We ran r2SCAN on Ba₂CaAuO₆ [Fm-3m] and found that its ε″ (interband, 3 eV) is 0.89 and its ε″ (interband, 5 eV) is 1.7.